Simulation summary

With HSE06 on r²SCAN geometries, we obtain for an O atom (of a hydroxyl; neighbours In at 2.16 Å (which has 5 O), In at 2.36 Å (6 O); H at 0.976 Å; 0.98 Å from the defect) at interstitial H (charge +1; as a hydroxyl; nearest metals In at 2.6 Å, In at 2.6 Å, In at 3.0 Å, In at 3.4 Å and In at 3.4 Å) in amorphous ternary oxide containing indium and gallium in a mole ratio of 1 to 1 (remark: such values missed their lab check; a learned potential made the glass) an electric quadrupole coupling constant C_Q of the O-17 nucleus of -6.32 MHz and an asymmetry parameter of the nuclear quadrupole interaction of 0.65. With rev-vdW-DF2 on r²SCAN+rVV10 geometries, we obtain for the reaction In-O + H2 → In-H + H-O of one molecule with one In-O bond in amorphous In2O3 (at one 2.11 Å bond picked for a low transition state, with the attacked In bonded to 5 O, and the leaving O to 4 In at angles of 105°, 109° and 121° to the bond) (remark: the same calculation in r2SCAN+rVV10 missed its lab check on reaction energies; a learned potential made the glass; other bonds change too; the search is unsure in glasses with a metal; reducing the cations instead may be far more favourable; the molecule falls apart with no barrier; the attacked bond doesn't fully break) a ΔE_rxn (vs. free molecule + empty glass, negative = favourable) of -0.11 eV.